| crystal | symmetry | method | V/N [Å3/atom] |
|---|---|---|---|
| Zr7TiTa8C16 | P-1 | r2SCAN meta-GGA | 11.8 |
| Cu₂₃VO₂₄ | #2 | r2SCAN+U | 10.8 |
| Mg₄TeSe₃ | #160 | r2SCAN+rVV10 | 27.8 |
| Ag₂ZnSnSe₂S₂ | #1 | r2SCAN+rVV10 | 24.2 |